DFT results

orthorhombic CaV2O5 [No. 63]; r²SCAN; electron band mass: 3.34 m0
Ga2Se2S3 [Cm]; r²SCAN (remark: doubtful); electron band mass: 0.71 m0
orthorhombic CsKPb2Br6 [No. 38]; GGA-PBEsol; electron band mass: 0.58 m0
RbK2Nb3O9 [P3m1]; MVS; electron band mass: 1.08 m0
tetragonal Cu2CdSiS4 [No. 121]; SCAN+rVV10; electron band mass: 0.21 m0
cubic MgBeHg6S8 [No. 216]; MVS; electron band mass: 0.17 m0
Hg2Zn3Se4Te [Imm2]; r²SCAN (remark: doubtful: the gap is so narrow that the bands may be inverted); electron band mass: 0.04 m0
Sb4SiSe4S4 [Imm2]; PBEsol+D3 (remark: doubtful); electron band mass: 0.25 m0
monoclinic SrCuNiF6 [No. 5]; GGA-PBEsol (remark: doubtful: the gap is so narrow that the bands may be inverted); electron band mass: 7.88 m0
orthorhombic In2AlNP2 [No. 44]; HSEsol; electron band mass: 0.12 m0
monoclinic MgGaAlSe2Te2 [No. 5]; r²SCAN; electron band mass: 0.32 m0
rhombohedral AgSCO3F3 [No. 148]; r2SCAN+D3(BJ); electron band mass: 1.13 m0
orthorhombic RbK3Na2Li2Te4 [No. 42]; SCAN; electron band mass: 0.25 m0
monoclinic InGaAlTe3 [No. 8]; r2SCAN+D3(BJ); electron band mass: 0.26 m0
monoclinic W2MoS4Te2 [No. 8], 2D sheet, 2 layers; r2SCAN+rVV10 (remark: doubtful); electron band mass: 0.61 m0
Ga2SeS [Imm2]; r2SCAN+D3(BJ) (remark: doubtful); electron band mass: 0.48 m0
monoclinic Mo2Se3Te [No. 12]; r2SCAN+D3(BJ); electron band mass: 0.61 m0
monoclinic KLi2LuSb2 [No. 12]; GGA-PBEsol (remark: doubtful); electron band mass: 0.51 m0
Ba6Au3Sb2As [Immm]; GGA-PBEsol (remark: doubtful); electron band mass: 0.13 m0
monoclinic ZnHgSSe [No. 9]; WC (remark: doubtful: the gap is so narrow that the bands may be inverted); electron band mass: 0.03 m0
Ca6SiGeN6 [R3]; DFT-LDA; electron band mass: 1.23 m0
rhombohedral KRhTe2 [No. 160]; MVS; electron band mass: 0.29 m0
Hf2Sn3S9Se [Cm]; DFT-LDA; electron band mass: 0.54 m0
monoclinic Mg2Zn3Se4Te [No. 8]; GGA-PBEsol; electron band mass: 0.11 m0